Simulation summary

According to HSEsol, NbMoC2 (P-6m2) (remark: doubtful: it includes the strain energy of another functional's geometry) has a configurational energy (P-62m ordering taken as zero) of -17.23 meV atom⁻¹.
According to ωB97X, Ba2PbBr3I3 (P-6) (remark: doubtful: it includes the strain energy of another functional's geometry) has a configurational energy (P-62m ordering taken as zero) of 54.81 meV atom⁻¹.